Zn2SnSiO6 (R3) (+3% biaxial strain in the (11-20) plane) was studied in rigid-ion Morse (force field), where its average volume per atom equals 10.2 A^3/atom.